Computed values

ordered SrRu2Si1.5Ge0.5 (Amm2) (at 5 gigapascals) was studied in MACE-MPA-0 (machine-learned potential) (remark: without LO-TO splitting), where its top optical phonon equals 363 cm⁻¹.
Within HSE06+D3(BJ), Ta2CTe2 (R-3m) (remark: without LO-TO splitting) is found to have a top optical phonon of 598 cm⁻¹.
Within DFT (PBEsol), KRbIn2As2O (Cm) (strained +1.5% in shear between [010] and [100]) (remark: without LO-TO splitting) is found to have a top optical phonon of 563 cm⁻¹.
Within DFT-LDA, RbNaZrF6 (P312) (remark: without LO-TO splitting) is found to have a top optical phonon of 585 cm⁻¹.
SiGe4C (P3m1) (+2.25% axial strain in the [1-100] direction) was studied in hybrid DFT (HSE06) (remark: without LO-TO splitting), where its top optical phonon equals 659 cm⁻¹.
CrFe4 (I4/mmm) was studied in DFT (PBEsol) (remark: without LO-TO splitting), where its top optical phonon equals 315 cm⁻¹.
Within DFT (r2SCAN), TiGeO4 (I41/a) (remark: without LO-TO splitting) is found to have a top optical phonon of 811 cm⁻¹.
InAlTe3 (R3c) was studied in DFT (r2SCAN) (remark: without LO-TO splitting), where its top optical phonon equals 244 cm⁻¹.